Computed values

Compound & Theory & Remark & Hopping diffusion barrier E_hop along the lowest-barrier direction [eV] & Surface exchange barrier [eV] \\
\hline
a single Co adatom on Cu(100) with Sn in a quarter of its top layer & RPBE & not checked against measurements; the adatom is metastable, as it's lower once it enters or rearranges the surface; the added element's arrangement is assumed & 0.524 & 0.303 \\